Simulation summary

HSE06 with spin–orbit coupling predicts that electron carriers in GaTaF$_6$ in Fm-3m, No. 225 (remark: The electrons are so heavy that they may hop rather than move in bands, which the calculation assumes) has a Seebeck coefficient (1e+18 cm⁻³ doping, 300 K) of -759 μV/K, a Seebeck coefficient (1e+19 cm⁻³ doping, 300 K) of -561 μV/K, a Seebeck coefficient (1e+20 cm⁻³ doping, 300 K) of -363 μV/K and a Seebeck coefficient (1e+21 cm⁻³ doping, 300 K) of -167 μV/K.